Computed values

## reaction IrCp(CO)2* → IrCp(CO)* + CO* on Ir(111) precovered with 1.9 (Cp) per nm², 1.61 nm² cell
rev-vdW-DF2 results
remark: the layer has a lower arrangement that the search missed
r(Ir···C) of the scissile bond in the transition structure: 2.50 Å
magnitude of the TS imaginary frequency with the slab atoms held fixed: 89 cm^-1
net Bader charge of the adsorbate at the transition state: -0.22 e
ΔZPE‡ (forward): 0.02 eV